crystal; case; functional; remark; result
gaseous Hf(MeCp)(NMe2)3⁺; doublet, cation of: tris(dimethylamido)(methylcyclopentadienyl)hafnium; ωB97X-D3(BJ); -; "lowest Hirshfeld spin population on one dimethylamido ligand 0.01; highest Hirshfeld spin population on one dimethylamido ligand 0.90"
pristine (0001) facet of β-phase Si3N4; "surface Si atom (bonded to 3 N, and to Cl of the adsorbate; 0.2 Å below the adsorbate-free surface's top heavy atom) beside reacted SiCl4 (split into Cl3Si (on N and Si) and Cl (on Si)), θ = 0.67 nm⁻²"; r2SCAN+rVV10; "the surface is metastable, as it has a lower form; other products may be lower"; "shortest bond length Si-N 1.72 Å; longest bond length Si-N 1.77 Å; bond length Si-Cl (to the adsorbate) 2.02 Å"
amorphous MoO3 surface bearing 4.1 OH groups per square nanometer, a model of the native oxide on Mo metal; "reaction [C4H9O3P]H* + HfCl4 → [C4H9O3P]HfCl3* + HCl at a full inhibitor layer of butylphosphonic acid (bound by BuPO3H2 + OH* → PC4H10O3* + H2O; 3.4 per nm²), less one molecule per cell,, 1.46 nm² surface unit cell, gas-phase pressure of 10 Pa"; transition-state theory on optB88-vdW//r2SCAN+rVV10; "not checked against measurements; a structure isn't fully relaxed; from a constrained structure, not a true saddle; one patch of a glass that a learned potential made; the reference layer relaxed to a lower form; with estimated vibrations"; "log10 of the net rate per site in s⁻¹, ignoring competing reactions (150 °C) 4.1; log10 of the net rate per site in s⁻¹, ignoring competing reactions (250 °C) 4.1; log10 of the net rate per site in s⁻¹, ignoring competing reactions (350 °C) 4.1"
cyclo[CH2CH2CH2CH2CH2CH2] in the adsorbed state on the (210) facet of TiSi terminated by silicon (Miller indices for b < c < a); -; RPBE//rev-vdW-DF2; the same calculation in rev-vdW-DF2 missed its lab check; "adsorption energy (negative if bound) 0.23 eV; formation energy (against CH4(g) and H2(g)) 4.94 eV"